Calculated properties

With r2SCAN, we obtain for NbRh₅ in Cmmm a hyperbolic window width of 0.00 eV and an average imaginary part of the interband relative permittivity (800–2500 nm) of 83. With r2SCAN, we obtain for La₄CS₃ in P2/c a hyperbolic window width of 0.00 eV and an average imaginary part of the interband relative permittivity (800–2500 nm) of 6.5. Calculations on Ba₂Pd₄PtBi₃ in P-4m2 with r2SCAN+rVV10 yield a hyperbolic window width of 0.00 eV and an average imaginary part of the interband relative permittivity (800–2500 nm) of 26. With r2SCAN, we obtain for Zr₆NbRh₅ in Immm a hyperbolic window width of 0.00 eV and an average imaginary part of the interband relative permittivity (800–2500 nm) of 51. With r2SCAN, we obtain for Hf₃Rh₂Sn₃ in P-62m a hyperbolic window width of 0.00 eV and an average imaginary part of the interband relative permittivity (800–2500 nm) of 45. With r2SCAN, we obtain for YMg₄Ni₂ in P4₂/mnm a hyperbolic window width of 0.00 eV and an average imaginary part of the interband relative permittivity (800–2500 nm) of 43. With r2SCAN, we obtain for PdAu in P2/m a hyperbolic window width of 0.00 eV and an average imaginary part of the interband relative permittivity (800–2500 nm) of 32. Calculations on Sr₂Ni₃CuSi₂ in P3m1 with r2SCAN yield a hyperbolic window width of 0.68 eV and an average imaginary part of the interband relative permittivity (800–2500 nm) of 12. Calculations on Pd₃IrTe₈ in C2/m with r2SCAN+rVV10 yield a hyperbolic window width of 0.00 eV and an average imaginary part of the interband relative permittivity (800–2500 nm) of 48. With r2SCAN, we obtain for Y₂ScRh₃ in P4/mmm a hyperbolic window width of 0.00 eV and an average imaginary part of the interband relative permittivity (800–2500 nm) of 34. With r2SCAN, we obtain for SrCaCuAu in Amm2 a hyperbolic window width of 0.00 eV and an average imaginary part of the interband relative permittivity (800–2500 nm) of 27. Calculations on Y₄P₃Se in I4/mmm with r2SCAN yield a hyperbolic window width of 0.00 eV and an average imaginary part of the interband relative permittivity (800–2500 nm) of 0.83.